According to RPBE-D3//r2SCAN+rVV10, adsorbed HCOOH on alpha-quartz SiO2(0001), 9.7 geminal SiOH/nm² (adsorbed without dissociation, 0.70/nm²) (remark: the same calculation in r2SCAN+rVV10 missed its lab check) has an adsorption energy, defined as E(adsorbate/surface) − E(surface) − E(free adsorbate) of -0.43 eV.

At the RPBE//r2SCAN+rVV10 level, the reaction OH(surface) + 1/2 Cl2(g) → Cl(surface) + 1/2 O2(g) + 1/2 H2(g) on AlN(10-10), with one OH on each top Al and one H on each top N, after replacing 2.2 OH per nm² by Cl (lateral cell area of 0.93 nm²) (remark: not checked against measurements; the starting surface has a lower form) shows an average reaction energy from zero to this coverage of 1.36 eV.

According to B2GP-PLYP-D3(BJ)//ωB97X-D3(BJ), the gas-phase ion-pair formation e⁻ + ZnEt(SiMe3) → ZnEt⁻ + SiMe3⁺ + e⁻ (remark: not checked against measurements) has an E_th (thermochemical, 0 K) of 8.23 eV.

According to transition-state theory on r2SCAN+rVV10, the reaction Si-O + H2O → Si-OH + H-O of one molecule with one Si-O bond in amorphous phosphosilicate with a 1:8 phosphorus-to-silicon atom ratio (represented by Si32P4O74) (attack at the Si of one SiO4 unit, 1.6 Å bond taken as typical, leaving O shared by 2 Si with a bridging angle of 161°) (remark: not checked against measurements; the glass is a bond-switching model; no tunnelling or back reaction) has a log10 of the frequency factor in s⁻¹ at 900 °C, zero-point term included of 10.6.